Relaxed structures from a DFT study of these cases:
- MoO2Cl2 adsorbed on a full inhibitor layer of bis(dimethylamino)dimethylsilane (bound by SiMe2(NMe2)2 + H* → SiC4H12N* + C2H7N; 1.7 per nm²) on amorphous HfO2 with 6.7 OH per nm²
- the reaction O-H* + MoO2Cl2 → O-MoO2Cl* + HCl at a full inhibitor layer of bis(dimethylamino)dimethylsilane (bound by SiMe2(NMe2)2 + H* → SiC4H12N* + C2H7N; 1.7 per nm²) on amorphous HfO2 with 6.7 OH per nm²
- the reaction O-[C4H12NSi]* + MoO2Cl2 → O-MoOCl2(O[C4H12NSi])* at a full inhibitor layer of bis(dimethylamino)dimethylsilane (bound by SiMe2(NMe2)2 + H* → SiC4H12N* + C2H7N; 1.7 per nm²) on amorphous HfO2 with 6.7 OH per nm²
- the reaction MoO2Cl2 → MoO2Cl* + Cl* at a full inhibitor layer of bis(dimethylamino)dimethylsilane (bound by SiMe2(NMe2)2 + H* → SiC4H12N* + C2H7N; 1.7 per nm²) on amorphous HfO2 with 6.7 OH per nm²
- MoO2Cl2 adsorbed on a full inhibitor layer of bis(dimethylamino)dimethylsilane (bound by SiMe2(NMe2)2 + H* → SiC4H12N* + C2H7N; 1.7 per nm²), less one molecule per cell, on amorphous HfO2 with 6.7 OH per nm²
- the reaction O-H* + MoO2Cl2 → O-MoO2Cl* + HCl at a full inhibitor layer of bis(dimethylamino)dimethylsilane (bound by SiMe2(NMe2)2 + H* → SiC4H12N* + C2H7N; 1.7 per nm²), less one molecule per cell, on amorphous HfO2 with 6.7 OH per nm²
- the reaction O-[C4H12NSi]* + MoO2Cl2 → O-MoO2Cl* + [C4H12NSi]Cl at a full inhibitor layer of bis(dimethylamino)dimethylsilane (bound by SiMe2(NMe2)2 + H* → SiC4H12N* + C2H7N; 1.7 per nm²), less one molecule per cell, on amorphous HfO2 with 6.7 OH per nm²
- the reaction MoO2Cl2 → MoO2Cl* + Cl* at a full inhibitor layer of bis(dimethylamino)dimethylsilane (bound by SiMe2(NMe2)2 + H* → SiC4H12N* + C2H7N; 1.7 per nm²), less one molecule per cell, on amorphous HfO2 with 6.7 OH per nm²

They can include metastable forms and reference structures, such as a clean host or a free molecule. Learned potentials proposed many of the starting structures, and made any amorphous part.

A slab (C8Cl2H36Hf28MoN2O65Si2), relaxed in r2SCAN+rVV10 with the first 49 atoms held:
144
Lattice="11.0452 0 0 -0.3012 10.8186 0 0 0 30" pbc="T T F"
H 3.936 6.808 6
O 4.147 7.473 6.655
H 0.503 1.544 7.021
H 2.618 3.776 7.005
O 1.034 0.885 7.479
O 1.971 3.436 7.627
H 6.892 8.544 7.691
O 1.544 9.102 7.87
O 9.528 8.735 8.066
Hf 3.057 7.979 8.209
H 4.377 10.627 8.22
O 2.018 6.307 8.3
O 4.565 9.685 8.312
O 6.901 8.257 8.61
Hf -0.088 9.996 8.559
O 10.165 4.413 8.75
Hf 2.333 1.742 8.914
O 4.261 1.958 8.916
Hf 1.026 4.792 8.981
H 6.879 6.044 8.958
O 9.872 0.572 9.287
O 6.962 5.309 9.578
O 7.571 2.533 9.751
Hf 8.725 8.243 9.782
O 1.72 0.124 9.932
Hf 5.617 9.168 10.042
O 1.548 3.061 10.13
Hf 8.717 4.309 10.109
O 3.958 7.954 10.117
Hf 5.618 2.347 10.356
O 9.403 6.454 10.389
O 10.53 9.066 10.431
O 5.564 0.263 10.567
Hf 8.797 1.012 10.78
O 7.66 9.826 10.836
O 0.983 5.385 10.872
O 5.046 4.194 10.951
O 6.887 7.56 10.973
O 9.74 2.813 11.216
Hf 6.206 5.764 11.69
O 1.466 8.172 11.661
Hf 0.733 10.249 11.7
Hf -0.152 6.857 11.828
Hf 0.517 3.438 11.92
O 7.726 4.499 11.956
O 4.279 2.079 12.061
O 6.846 1.814 12.203
Hf 3.387 7.977 12.179
O 5.192 9.052 12.168
O 9.977 0.17 12.251
O 1.006 1.494 12.336
O 4.179 6.125 12.357
Hf 5.154 0.296 12.639
O 10.303 5.047 12.649
O 2.793 10.194 12.568
Hf 7.383 8.712 12.746
Hf 4.044 3.937 12.792
O 9.416 8.101 12.793
O 2.083 4.078 13.137
O 6.739 6.924 13.468
O 6.69 10.479 13.507
Hf 7.467 3.179 13.596
O 5.78 4.329 13.625
O 0.448 9.894 13.718
Hf 10.78 1.063 13.971
O 0.408 6.851 13.957
O 8.858 1.766 14.231
O 0.005 3.154 14.188
O 3.024 8.1 14.222
O 4.469 0.094 14.558
O 3.834 2.717 14.747
O 8.259 4.782 14.736
Hf 10.228 5.116 14.658
Hf 10.156 8.605 14.739
O 7.961 8.795 14.83
Hf 2.254 10.12 14.754
O 1.58 1.168 15.012
H 5.74 4.957 15.013
Hf 7.904 0.197 15.149
O 6.552 1.963 15.102
Hf 1.917 3.304 15.064
O 3.166 5.109 15.384
Hf 7.461 6.75 15.375
Hf 1.958 6.883 15.391
O 9.623 10.55 15.381
O 9.494 6.851 15.617
O 5.872 5.458 15.891
O 1.014 8.657 15.861
Hf 4.84 1.493 15.97
O 0.79 5.061 15.971
O 6.495 0.023 16.688
O 3.372 0.018 16.786
O 3.243 7.097 17.036
O 6.818 7.715 17.013
H 6.083 9.914 16.963
H 1.054 1.945 17.128
O 1.567 2.765 17.128
Cl 9.757 3.36 17.07
Hf 4.249 5.247 17.098
H 0.423 0.141 17.359
O 4.63 3.132 17.383
H 3.168 7.874 17.703
H 6.42 7.242 17.755
Mo 0.723 4.343 18.134
H 7.27 3.966 18.179
H 0.175 9.461 18.212
C 0.545 10.486 18.249
H 4.99 3.06 18.316
O 2.4 4.846 18.26
Si 2.409 10.559 18.27
Cl 10.645 6.309 18.547
H 7.346 2.245 18.56
H 5.042 9.686 18.594
O 5.239 5.738 18.77
N 3.055 9.013 18.861
C 7.282 3.247 18.999
H 0.432 0.16 19.133
H 2.826 2.025 19.243
H 4.888 8.086 19.332
C 4.457 9.089 19.293
C 3.273 1.055 19.463
H 4.357 1.178 19.46
H 8.196 3.411 19.584
O 0.423 3.528 19.569
H 1.227 8.265 19.609
N 6.064 3.373 19.805
H 2.635 7.265 19.949
C 2.279 8.297 19.878
Si 5.656 5.049 20.187
H 7.945 5.991 20.173
H 4.548 9.547 20.287
H 2.983 0.774 20.481
H 6.28 1.421 20.557
C 6.106 2.437 20.927
C 7.125 5.947 20.893
H 2.378 8.761 20.869
H 3.383 4.457 20.97
H 6.859 6.976 21.151
C 4.222 5.032 21.371
H 5.16 2.441 21.467
H 3.873 6.053 21.541
H 6.919 2.667 21.631
H 7.501 5.468 21.8
H 4.491 4.616 22.345

A slab (C8Cl2H36Hf28MoN2O65Si2), relaxed in r2SCAN+rVV10 with the first 49 atoms held:
144
Lattice="11.0452 0 0 -0.3012 10.8186 0 0 0 30" pbc="T T F"
H 3.936 6.808 6
O 4.147 7.473 6.655
H 0.503 1.544 7.021
H 2.618 3.776 7.005
O 1.034 0.885 7.479
O 1.971 3.436 7.627
H 6.892 8.544 7.691
O 1.544 9.102 7.87
O 9.528 8.735 8.066
Hf 3.057 7.979 8.209
H 4.377 10.627 8.22
O 2.018 6.307 8.3
O 4.565 9.685 8.312
O 6.901 8.257 8.61
Hf -0.088 9.996 8.559
O 10.165 4.413 8.75
Hf 2.333 1.742 8.914
O 4.261 1.958 8.916
Hf 1.026 4.792 8.981
H 6.879 6.044 8.958
O 9.872 0.572 9.287
O 6.962 5.309 9.578
O 7.571 2.533 9.751
Hf 8.725 8.243 9.782
O 1.72 0.124 9.932
Hf 5.617 9.168 10.042
O 1.548 3.061 10.13
Hf 8.717 4.309 10.109
O 3.958 7.954 10.117
Hf 5.618 2.347 10.356
O 9.403 6.454 10.389
O 10.53 9.066 10.431
O 5.564 0.263 10.567
Hf 8.797 1.012 10.78
O 7.66 9.826 10.836
O 0.983 5.385 10.872
O 5.046 4.194 10.951
O 6.887 7.56 10.973
O 9.74 2.813 11.216
Hf 6.206 5.764 11.69
O 1.466 8.172 11.661
Hf 0.733 10.249 11.7
Hf -0.152 6.857 11.828
Hf 0.517 3.438 11.92
O 7.726 4.499 11.956
O 4.279 2.079 12.061
O 6.846 1.814 12.203
Hf 3.387 7.977 12.179
O 5.192 9.052 12.168
O 9.954 0.166 12.27
O 0.978 1.478 12.325
O 4.166 6.111 12.352
O 2.801 10.186 12.548
Hf 5.143 0.292 12.638
O 10.26 5.05 12.577
Hf 7.384 8.708 12.744
Hf 4.021 3.965 12.795
O 9.422 8.095 12.791
O 2.08 3.907 13.192
O 6.745 6.899 13.467
O 6.686 10.469 13.496
Hf 7.472 3.134 13.597
O 5.773 4.272 13.62
O 0.459 9.911 13.719
O 0.436 6.818 13.923
Hf 10.786 1.075 13.985
O -0.039 3.191 14.147
O 8.862 1.748 14.23
O 3.06 8.133 14.235
O 4.446 0.125 14.547
Hf 10.203 5.134 14.551
Hf 10.167 8.608 14.732
O 8.28 4.73 14.762
O 7.953 8.779 14.825
Hf 2.256 10.128 14.765
H 5.803 4.886 14.911
O 1.635 1.202 14.991
Hf 7.92 0.163 15.136
O 6.567 1.907 15.106
O 3.844 2.787 15.087
O 3.11 5.171 15.127
Hf 1.858 3.272 15.187
Hf 7.447 6.726 15.374
Hf 2.008 6.894 15.371
O 9.634 10.524 15.362
O 9.485 6.85 15.569
O 5.894 5.351 15.831
O 1.015 8.652 15.831
O 0.677 5.086 15.972
Hf 4.908 1.383 16.063
O 6.237 10.724 16.678
O 3.077 10.717 16.812
Hf 4.236 4.873 16.875
O 6.694 7.704 16.948
H 6.167 9.777 16.911
Cl 10.787 2.479 17.014
O 3.279 6.792 17.023
O 2.347 3.828 17.346
O 4.862 2.89 17.517
H 6.163 7.224 17.596
H 0.13 10.77 17.596
H 3.248 7.482 17.749
H 2.525 3.088 17.942
Mo 0.258 4.857 17.931
O 9.65 5.194 17.911
H 7.548 3.864 17.953
H 0.305 9.115 18.176
O 0.966 6.337 18.345
Si 2.447 10.351 18.306
H 7.676 2.155 18.393
H 5.38 2.941 18.411
C 0.606 10.146 18.353
H 5.142 9.51 18.466
O 5.064 5.463 18.602
C 7.59 3.171 18.795
N 3.185 8.855 18.909
C 4.605 8.971 19.244
H 5.048 7.976 19.342
H 0.228 10.47 19.327
H 4.275 1.194 19.434
H 2.601 1.773 19.416
H 8.496 3.385 19.372
C 3.233 0.885 19.508
H 7.924 6.143 19.463
N 6.373 3.278 19.612
Si 5.817 4.935 19.946
H 1.422 8.179 19.867
Cl 0.587 3.769 19.958
C 2.49 8.241 20.048
H 2.859 7.221 20.192
H 4.759 9.504 20.194
H 6.568 1.308 20.314
C 7.271 6.025 20.332
H 3.071 0.515 20.526
H 6.947 7.021 20.644
C 6.42 2.317 20.714
H 2.667 8.801 20.979
H 3.771 4.184 21.131
H 7.875 5.607 21.143
H 5.487 2.326 21.275
H 7.249 2.521 21.404
C 4.611 4.846 21.358
H 4.198 5.841 21.543
H 5.075 4.508 22.287

A slab (C8H36Hf28N2O63Si2), relaxed in r2SCAN+rVV10 with the first 49 atoms held:
139
Lattice="11.0452 0 0 -0.3012 10.8186 0 0 0 30" pbc="T T F"
H 3.936 6.808 6
O 4.147 7.473 6.655
H 0.503 1.544 7.021
H 2.618 3.776 7.005
O 1.034 0.885 7.479
O 1.971 3.436 7.627
H 6.892 8.544 7.691
O 1.544 9.102 7.87
O 9.528 8.735 8.066
Hf 3.057 7.979 8.209
H 4.377 10.627 8.22
O 2.018 6.307 8.3
O 4.565 9.685 8.312
O 6.901 8.257 8.61
Hf -0.088 9.996 8.559
O 10.165 4.413 8.75
Hf 2.333 1.742 8.914
O 4.261 1.958 8.916
Hf 1.026 4.792 8.981
H 6.879 6.044 8.958
O 9.872 0.572 9.287
O 6.962 5.309 9.578
O 7.571 2.533 9.751
Hf 8.725 8.243 9.782
O 1.72 0.124 9.932
Hf 5.617 9.168 10.042
O 1.548 3.061 10.13
Hf 8.717 4.309 10.109
O 3.958 7.954 10.117
Hf 5.618 2.347 10.356
O 9.403 6.454 10.389
O 10.53 9.066 10.431
O 5.564 0.263 10.567
Hf 8.797 1.012 10.78
O 7.66 9.826 10.836
O 0.983 5.385 10.872
O 5.046 4.194 10.951
O 6.887 7.56 10.973
O 9.74 2.813 11.216
Hf 6.206 5.764 11.69
O 1.466 8.172 11.661
Hf 0.733 10.249 11.7
Hf -0.152 6.857 11.828
Hf 0.517 3.438 11.92
O 7.726 4.499 11.956
O 4.279 2.079 12.061
O 6.846 1.814 12.203
Hf 3.387 7.977 12.179
O 5.192 9.052 12.168
O 9.975 0.177 12.261
O 1.004 1.494 12.359
O 4.183 6.125 12.354
Hf 5.15 0.297 12.632
O 10.29 5.041 12.601
O 2.786 10.191 12.556
Hf 7.38 8.704 12.74
Hf 4.041 3.95 12.827
O 9.405 8.108 12.787
O 2.07 4.005 13.147
O 6.749 6.899 13.47
O 6.698 10.47 13.481
Hf 7.495 3.157 13.586
O 5.812 4.308 13.613
O 0.457 9.915 13.734
O 0.375 6.896 13.915
Hf 10.798 1.072 14
O -0.052 3.161 14.224
O 3.01 8.116 14.237
O 8.87 1.747 14.267
O 4.464 0.049 14.543
Hf 10.241 5.168 14.585
Hf 10.15 8.606 14.737
O 3.866 2.757 14.834
O 8.292 4.718 14.823
O 7.943 8.777 14.835
Hf 2.251 10.085 14.765
O 6.563 1.906 15.049
H 5.775 4.909 14.956
Hf 7.91 0.156 15.132
O 1.564 1.228 15.111
Hf 1.88 3.345 15.115
O 3.23 5.205 15.118
Hf 7.439 6.714 15.372
Hf 1.931 6.812 15.373
O 9.625 10.53 15.395
O 9.475 6.856 15.629
O 0.78 5.064 15.796
O 5.862 5.37 15.87
O 1.008 8.637 15.864
Hf 4.88 1.437 15.95
O 6.234 10.807 16.7
O 3.108 10.796 16.801
Hf 4.175 4.902 16.916
O 6.727 7.666 16.994
H 6.121 9.88 16.975
O 2.472 3.573 17.179
O 3.008 6.687 17.168
O 4.979 2.944 17.421
H 8.127 2.938 17.554
H 7.687 4.636 17.551
H 6.164 7.177 17.609
H 2.735 2.802 17.69
H 3.027 7.489 17.766
H 0.133 9.914 17.78
H 0.679 0.83 17.882
H 5.716 3.055 18.114
C 7.971 3.809 18.202
Si 2.488 10.5 18.291
C 0.644 10.694 18.344
O 5.096 5.523 18.612
H 8.923 4.052 18.692
H 5.008 9.303 18.675
N 2.946 8.877 18.837
N 6.902 3.542 19.166
H 1.019 8.19 19.342
C 4.32 8.784 19.344
H 4.629 0.964 19.43
H 7.452 1.534 19.438
H 3.133 1.892 19.447
H 7.82 6.674 19.406
H 4.626 7.735 19.39
H 0.273 10.698 19.372
C 3.544 0.882 19.524
Si 6.059 4.969 19.795
C 2.019 8.233 19.772
C 7.252 2.428 20.041
H 2.351 7.207 19.963
C 7.287 6.284 20.277
H 4.424 9.222 20.348
H 3.325 0.536 20.54
H 8.152 2.634 20.638
H 6.431 2.203 20.721
H 1.966 8.751 20.742
H 6.781 7.128 20.753
H 4.392 3.577 20.987
H 8.026 5.9 20.986
C 5.038 4.418 21.251
H 4.391 5.242 21.563
H 5.642 4.127 22.113

A slab (C8ClH35Hf28MoN2O65Si2), relaxed in r2SCAN+rVV10 with the first 49 atoms held:
142
Lattice="11.0452 0 0 -0.3012 10.8186 0 0 0 30" pbc="T T F"
H 3.936 6.808 6
O 4.147 7.473 6.655
H 0.503 1.544 7.021
H 2.618 3.776 7.005
O 1.034 0.885 7.479
O 1.971 3.436 7.627
H 6.892 8.544 7.691
O 1.544 9.102 7.87
O 9.528 8.735 8.066
Hf 3.057 7.979 8.209
H 4.377 10.627 8.22
O 2.018 6.307 8.3
O 4.565 9.685 8.312
O 6.901 8.257 8.61
Hf -0.088 9.996 8.559
O 10.165 4.413 8.75
Hf 2.333 1.742 8.914
O 4.261 1.958 8.916
Hf 1.026 4.792 8.981
H 6.879 6.044 8.958
O 9.872 0.572 9.287
O 6.962 5.309 9.578
O 7.571 2.533 9.751
Hf 8.725 8.243 9.782
O 1.72 0.124 9.932
Hf 5.617 9.168 10.042
O 1.548 3.061 10.13
Hf 8.717 4.309 10.109
O 3.958 7.954 10.117
Hf 5.618 2.347 10.356
O 9.403 6.454 10.389
O 10.53 9.066 10.431
O 5.564 0.263 10.567
Hf 8.797 1.012 10.78
O 7.66 9.826 10.836
O 0.983 5.385 10.872
O 5.046 4.194 10.951
O 6.887 7.56 10.973
O 9.74 2.813 11.216
Hf 6.206 5.764 11.69
O 1.466 8.172 11.661
Hf 0.733 10.249 11.7
Hf -0.152 6.857 11.828
Hf 0.517 3.438 11.92
O 7.726 4.499 11.956
O 4.279 2.079 12.061
O 6.846 1.814 12.203
Hf 3.387 7.977 12.179
O 5.192 9.052 12.168
O 9.941 0.159 12.253
O 0.998 1.474 12.308
O 4.165 6.131 12.379
Hf 5.154 0.297 12.636
O 2.791 10.198 12.553
O 10.303 5.089 12.651
Hf 7.396 8.719 12.74
Hf 4.014 3.921 12.785
O 9.456 8.087 12.826
O 2.068 4.108 13.189
O 6.756 6.929 13.443
O 6.672 10.473 13.508
Hf 7.453 3.178 13.597
O 5.771 4.34 13.583
O 0.433 9.899 13.703
Hf 10.734 1.049 13.941
O -0.057 3.122 14.055
O 0.49 6.805 14.138
O 8.831 1.761 14.266
O 3.057 8.177 14.269
O 4.434 0.233 14.526
Hf 10.212 5.144 14.662
Hf 2.257 10.208 14.738
O 3.803 2.876 14.775
O 8.264 4.753 14.799
Hf 10.16 8.629 14.774
O 7.951 8.803 14.817
H 5.646 5.028 14.92
O 1.54 1.181 14.988
O 6.532 1.984 15.072
Hf 1.803 3.222 15.1
Hf 7.869 0.194 15.156
Hf 7.427 6.774 15.37
O 9.597 10.554 15.382
O 9.462 6.862 15.603
Hf 2.022 7.11 15.567
O 5.721 5.589 15.762
O 2.699 5.142 15.855
O 1.031 8.854 15.879
Hf 4.815 1.615 15.985
O 0.264 4.381 16.185
O 6.474 0.097 16.699
O 3.445 0.104 16.785
O 6.868 7.738 17.017
H 6.014 10.005 16.996
O 3.529 7.276 17.054
O 1.965 2.801 17.171
Hf 4.305 5.335 17.234
O 4.891 3.245 17.343
H 7.698 4.354 17.291
H 7.978 2.627 17.387
H 0.676 0.671 17.827
Cl 0.541 6.661 17.849
H 6.457 7.264 17.754
H 3.423 8.029 17.75
Mo 1.269 4.292 17.924
C 7.967 3.55 17.978
H 5.617 3.214 18.066
H 0.338 9.747 18.102
Si 2.615 10.706 18.338
H 8.976 3.724 18.366
C 0.766 10.685 18.455
O 2.794 4.889 18.661
O 5.612 5.761 18.677
H 5.281 9.741 18.672
N 3.262 9.148 18.929
N 6.968 3.443 19.049
O 0.253 3.775 19.168
H 8.575 6.268 19.209
H 7.298 1.387 19.339
H 3.251 2.181 19.262
H 4.741 1.246 19.38
H 5.054 8.165 19.441
C 4.662 9.183 19.372
H 0.736 0.049 19.481
C 3.653 1.188 19.458
H 1.417 8.469 19.714
Si 6.531 4.993 19.79
C 7.288 2.314 19.924
C 2.471 8.481 19.974
C 8.053 6.003 20.133
H 2.8 7.442 20.077
H 8.276 2.422 20.391
H 4.762 9.658 20.357
H 3.42 0.924 20.495
H 7.798 6.936 20.642
H 6.537 2.214 20.707
H 8.762 5.46 20.764
H 2.595 8.978 20.946
H 4.687 3.975 21.07
C 5.52 4.644 21.306
H 5.09 5.58 21.67
H 6.1 4.206 22.12

A slab (C8H36Hf28N2O63Si2), relaxed in r2SCAN+rVV10 with the first 49 atoms held:
139
Lattice="11.0452 0 0 -0.3012 10.8186 0 0 0 30" pbc="T T F"
H 3.936 6.808 6
O 4.147 7.473 6.655
H 0.503 1.544 7.021
H 2.618 3.776 7.005
O 1.034 0.885 7.479
O 1.971 3.436 7.627
H 6.892 8.544 7.691
O 1.544 9.102 7.87
O 9.528 8.735 8.066
Hf 3.057 7.979 8.209
H 4.377 10.627 8.22
O 2.018 6.307 8.3
O 4.565 9.685 8.312
O 6.901 8.257 8.61
Hf -0.088 9.996 8.559
O 10.165 4.413 8.75
Hf 2.333 1.742 8.914
O 4.261 1.958 8.916
Hf 1.026 4.792 8.981
H 6.879 6.044 8.958
O 9.872 0.572 9.287
O 6.962 5.309 9.578
O 7.571 2.533 9.751
Hf 8.725 8.243 9.782
O 1.72 0.124 9.932
Hf 5.617 9.168 10.042
O 1.548 3.061 10.13
Hf 8.717 4.309 10.109
O 3.958 7.954 10.117
Hf 5.618 2.347 10.356
O 9.403 6.454 10.389
O 10.53 9.066 10.431
O 5.564 0.263 10.567
Hf 8.797 1.012 10.78
O 7.66 9.826 10.836
O 0.983 5.385 10.872
O 5.046 4.194 10.951
O 6.887 7.56 10.973
O 9.74 2.813 11.216
Hf 6.206 5.764 11.69
O 1.466 8.172 11.661
Hf 0.733 10.249 11.7
Hf -0.152 6.857 11.828
Hf 0.517 3.438 11.92
O 7.726 4.499 11.956
O 4.279 2.079 12.061
O 6.846 1.814 12.203
Hf 3.387 7.977 12.179
O 5.192 9.052 12.168
O 9.975 0.177 12.261
O 1.004 1.494 12.36
O 4.183 6.125 12.355
Hf 5.149 0.296 12.632
O 10.291 5.042 12.601
O 2.787 10.191 12.554
Hf 7.38 8.704 12.739
Hf 4.041 3.95 12.827
O 9.406 8.108 12.786
O 2.07 4.003 13.148
O 6.75 6.899 13.469
O 6.698 10.47 13.481
Hf 7.495 3.156 13.587
O 5.811 4.307 13.613
O 0.457 9.916 13.735
O 0.375 6.896 13.915
Hf 10.798 1.072 14.001
O -0.053 3.162 14.224
O 3.01 8.117 14.236
O 8.87 1.746 14.267
O 4.463 0.05 14.541
Hf 10.241 5.168 14.585
Hf 10.151 8.606 14.737
O 3.866 2.759 14.838
O 8.292 4.718 14.823
O 7.944 8.777 14.833
Hf 2.251 10.084 14.766
H 5.776 4.909 14.952
Hf 7.909 0.154 15.131
O 1.563 1.228 15.112
O 6.563 1.905 15.05
Hf 1.881 3.344 15.116
O 3.231 5.207 15.115
Hf 7.438 6.716 15.37
Hf 1.932 6.811 15.372
O 9.625 10.53 15.395
O 9.474 6.856 15.629
O 0.78 5.065 15.795
O 5.864 5.37 15.867
O 1.009 8.636 15.865
Hf 4.88 1.435 15.952
O 6.231 10.802 16.698
O 3.107 10.791 16.798
Hf 4.177 4.902 16.913
O 6.718 7.674 16.985
H 6.117 9.875 16.972
O 2.47 3.578 17.181
O 3.012 6.686 17.166
O 4.977 2.941 17.424
H 7.641 4.553 17.477
H 8.125 2.871 17.571
H 6.157 7.185 17.601
H 2.736 2.807 17.692
H 3.032 7.49 17.762
H 0.131 9.906 17.794
H 0.68 0.823 17.865
H 5.708 3.048 18.125
C 7.957 3.774 18.171
Si 2.488 10.496 18.29
C 0.645 10.694 18.343
H 8.91 4.065 18.631
O 5.106 5.521 18.605
H 5.008 9.292 18.687
N 2.944 8.87 18.834
N 6.906 3.534 19.163
H 7.871 6.646 19.318
H 1.01 8.193 19.326
H 4.634 0.957 19.429
H 3.138 1.886 19.449
H 4.617 7.726 19.401
C 4.314 8.776 19.352
H 0.275 10.718 19.372
C 3.549 0.875 19.523
H 7.451 1.53 19.476
Si 6.09 4.982 19.779
C 2.011 8.216 19.756
H 2.331 7.182 19.924
C 7.271 2.441 20.059
C 7.343 6.291 20.207
H 4.41 9.214 20.356
H 3.329 0.525 20.537
H 8.185 2.656 20.629
H 6.858 7.159 20.662
H 1.965 8.715 20.736
H 6.464 2.24 20.763
H 8.086 5.917 20.917
H 4.432 3.637 21.039
C 5.097 4.473 21.269
H 4.47 5.313 21.583
H 5.72 4.19 22.12

A slab (C8Cl2H36Hf28MoN2O65Si2), relaxed in r2SCAN+rVV10 with the first 49 atoms held:
144
Lattice="11.0452 0 0 -0.3012 10.8186 0 0 0 30" pbc="T T F"
H 3.936 6.808 6
O 4.147 7.473 6.655
H 0.503 1.544 7.021
H 2.618 3.776 7.005
O 1.034 0.885 7.479
O 1.971 3.436 7.627
H 6.892 8.544 7.691
O 1.544 9.102 7.87
O 9.528 8.735 8.066
Hf 3.057 7.979 8.209
H 4.377 10.627 8.22
O 2.018 6.307 8.3
O 4.565 9.685 8.312
O 6.901 8.257 8.61
Hf -0.088 9.996 8.559
O 10.165 4.413 8.75
Hf 2.333 1.742 8.914
O 4.261 1.958 8.916
Hf 1.026 4.792 8.981
H 6.879 6.044 8.958
O 9.872 0.572 9.287
O 6.962 5.309 9.578
O 7.571 2.533 9.751
Hf 8.725 8.243 9.782
O 1.72 0.124 9.932
Hf 5.617 9.168 10.042
O 1.548 3.061 10.13
Hf 8.717 4.309 10.109
O 3.958 7.954 10.117
Hf 5.618 2.347 10.356
O 9.403 6.454 10.389
O 10.53 9.066 10.431
O 5.564 0.263 10.567
Hf 8.797 1.012 10.78
O 7.66 9.826 10.836
O 0.983 5.385 10.872
O 5.046 4.194 10.951
O 6.887 7.56 10.973
O 9.74 2.813 11.216
Hf 6.206 5.764 11.69
O 1.466 8.172 11.661
Hf 0.733 10.249 11.7
Hf -0.152 6.857 11.828
Hf 0.517 3.438 11.92
O 7.726 4.499 11.956
O 4.279 2.079 12.061
O 6.846 1.814 12.203
Hf 3.387 7.977 12.179
O 5.192 9.052 12.168
O 9.942 0.159 12.276
O 0.964 1.468 12.315
O 4.161 6.107 12.342
Hf 5.137 0.294 12.643
O 10.262 5.048 12.571
O 2.807 10.179 12.55
Hf 7.383 8.708 12.746
Hf 4.008 3.993 12.761
O 9.422 8.089 12.789
O 2.087 3.829 13.199
O 6.736 6.893 13.463
O 6.675 10.463 13.505
Hf 7.46 3.118 13.613
O 5.747 4.234 13.622
O 0.461 9.904 13.716
O 0.44 6.808 13.918
Hf 10.782 1.07 13.983
O -0.054 3.185 14.143
O 8.855 1.736 14.235
O 3.077 8.127 14.236
Hf 10.2 5.126 14.545
O 4.425 0.18 14.551
O 8.275 4.722 14.749
Hf 10.174 8.598 14.733
O 7.953 8.771 14.822
Hf 2.257 10.124 14.766
H 5.8 4.877 14.899
O 1.647 1.195 14.972
Hf 7.923 0.148 15.144
O 6.567 1.888 15.142
O 3.11 5.145 15.076
Hf 1.846 3.261 15.215
O 3.84 2.817 15.318
Hf 7.442 6.715 15.369
Hf 2.024 6.874 15.367
O 9.638 10.513 15.361
O 9.481 6.84 15.564
O 5.896 5.333 15.819
O 1.021 8.635 15.821
O 0.684 5.076 15.957
Hf 4.931 1.33 16.139
O 6.251 10.668 16.691
Hf 4.245 4.757 16.836
O 3.085 10.662 16.822
O 6.669 7.694 16.933
H 6.2 9.715 16.915
Cl 10.841 2.445 17.006
O 3.268 6.696 17.017
O 2.307 3.867 17.403
O 4.878 2.816 17.61
H 6.12 7.199 17.556
H 0.134 10.729 17.58
O 9.629 5.118 17.843
H 3.242 7.368 17.752
Mo 0.252 4.872 17.92
H 2.458 3.124 18.002
H 7.572 3.756 17.994
H 0.292 9.08 18.183
O 0.87 6.4 18.301
C 0.6 10.112 18.349
Si 2.444 10.294 18.314
H 7.676 2.071 18.523
H 5.389 2.899 18.497
O 5.086 5.398 18.547
H 5.125 9.409 18.455
C 7.608 3.108 18.871
N 3.161 8.791 18.914
C 4.585 8.883 19.238
H 7.972 6.107 19.346
H 5.012 7.88 19.332
H 0.216 10.452 19.315
H 2.649 1.729 19.416
H 8.523 3.338 19.428
C 3.239 0.815 19.529
H 4.295 1.085 19.496
N 6.399 3.279 19.687
Si 5.852 4.956 19.912
H 1.39 8.159 19.885
Cl 0.569 3.829 19.968
C 2.462 8.18 20.051
C 7.316 6.06 20.218
H 2.796 7.146 20.175
H 4.757 9.412 20.188
H 3.025 0.448 20.538
H 6.569 1.346 20.489
H 7.004 7.081 20.453
C 6.426 2.376 20.835
H 2.671 8.718 20.989
H 7.912 5.696 21.06
H 3.804 4.328 21.17
C 4.671 4.97 21.349
H 5.487 2.422 21.385
H 7.25 2.606 21.525
H 4.298 5.986 21.498
H 5.144 4.658 22.283
